Simulation summary

HSE06+BSE gives Ba2MgB2O6 (C2/m) (on the lattice of Sr2MgB2O6) a ground-state direct-exciton binding energy of 1.006 eV and a BSE refractive index at 589 nm of 1.944.